Computed values

monoclinic ordered ZnS<sub>0.5</sub>Se<sub>0.5</sub> in #8, neutral missing Se atom (site 1 of 4), pure-element reservoirs, 32-atom supercell by hybrid DFT (HSE06) -> formation enthalpy 3.64 eV
monoclinic Ca1 Pb1 Se4 Sr2 in #10 by hybrid DFT (HSE06) -> hole eff. mass (directional harmonic avg.) 0.643 m0
hexagonal Au1 C2 Cr4 Ge1 in #187, (11-20) surface plane, 4.3-Å-thick slab by DFT (r2SCAN) -> net spin moment 0.73 μB/atom
monoclinic Ge5 Si1 in #11, (001) surface plane, H-terminated 9.7 Å slab by hybrid DFT (HSE06) -> CBM depth below vacuum 3.46 eV
hexagonal C1 Ge1 V2 in #194 by hybrid DFT (HSE06) -> theoretical band gap 0.00 eV; vs measured: band gap 0 eV (MAX phase, a metal, no gap)
paraelectric SbSI, P on the Sb site, sublattice concentration 1/8 by BEEF-vdW (remark: doubtful: it includes the strain energy of another functional's geometry) -> ΔE<sub>sub</sub> 0.67 eV
rhombohedral ordered In<sub>0.6</sub>Al<sub>0.4</sub>P<sub>0.6</sub>Sb<sub>0.4</sub> in #160, (11-20) surface plane, 6.3-Å-thick slab by HSEsol -> theoretical E<sub>g</sub>^dir 0.890 eV
YScAs2O8 in I-4m2, neutral As vacancy (site 1 of 2), 36-atom cell by DD-RSH-CAM (remark: doubtful) -> theoretical max. energy gap near E<sub>F</sub> 2.913 eV
tetragonal Ga1 Hf1 Rh2 in #123, neutral interstitial N, 32-atom supercell by HSE12s -> DOS within ~0.4 eV of E<sub>F</sub> 0.298 states/eV per atom
cubic Cu1 Ni4 Sc1 in #216 by OFR2 -> DOS within ~0.4 eV of E<sub>F</sub> 0.955 states/eV per atom
trigonal B3 P2 Sb1 in #156, Te on the P site (site 4 of 4), sublattice concentration 1/16 by WC (remark: doubtful: it includes the strain energy of another functional's geometry) -> ΔE<sub>sub</sub> 2.69 eV
rhombohedral Ir3 Sc4 in #166, (0001) surface plane, 7.3-Å-thick slab by r2SCAN+SOC -> E<sub>vac</sub> − E<sub>F</sub> 2.82 eV
Rb2KNb3O9 in P3m1 by N12 -> theoretical band gap 2.69 eV
Ga1 Ir1 V1, (10-10)-oriented film, thickness ≈ 12 Å, indices referred to the ordered cell by DFT (LDA) -> DOS within ~0.2 eV of E<sub>F</sub> 0.862 states/eV per atom
tetragonal Ti1 V1 Zn4 in #123, (110) surface plane, 3.8-Å-thick slab by hybrid DFT (HSE06) (remark: doubtful: it includes the strain energy of another functional's geometry) -> E<sub>surf</sub> 1.30 J m⁻²
monoclinic Al2 Ge4 Sr3 in #12, (110) surface plane, 3.9-Å-thick slab by hybrid DFT (HSE06) -> theoretical E<sub>g</sub>^dir 0.582 eV
rhombohedral Al1 Lu2 O6 Sc1 in #146, neutral missing Lu atom (site 1 of 2), pure-element reservoirs, 40-atom supercell by hybrid DFT (HSE06) (remark: doubtful: it includes the strain energy of another functional's geometry) -> formation enthalpy 15.50 eV
orthorhombic As2 Fe2 Nb1 Zr1 in #31 by DFT (PBEsol) -> DOS within ~0.4 eV of E<sub>F</sub> 0.739 states/eV per atom
tetragonal P1 Ta1 in #109 by WC -> theoretical ε(lowest unoccupied) − ε(highest occupied) 0.000 eV
tetragonal Hg2 S4 Si1 in #121 by DFT (r2SCAN) -> hole eff. mass (directional harmonic avg.) 0.738 m0
rhombohedral Ca1 In2 Pd4 Sn1 in #166 by AM05 -> DOS within ~0.4 eV of E<sub>F</sub> 0.353 states/eV per atom
rhombohedral In1 N1 Ti2 in #166 by v2-sregTM -> DOS within ~0.2 eV of E<sub>F</sub> 0.614 states/eV per atom, ⟨v<sub>F</sub>⟩ 2.541 10⁵ m/s
tetragonal ordered Hf<sub>0.5</sub>Zr<sub>1.5</sub>Pd in #99 by DFT (PBEsol) -> elastic modulus C<sub>33</sub> 164.1 GPa, elastic modulus C<sub>44</sub> 71.19 GPa, Voigt-Reuss-Hill Poisson ratio ν<sub>VRH</sub> 0.325, speed of sound (longitudinal, polycrystalline) 4.712 km s⁻¹, polycrystalline shear wave velocity 2.399 km s⁻¹, elastic-constant Debye temperature T<sub>D</sub> 298.5 K
cubic Cu6 In1 O8 in #225, C on the O site, 12.5% C-doped by rMS-RPBEl -> DOS within ~0.4 eV of E<sub>F</sub> 0.384 states/eV per atom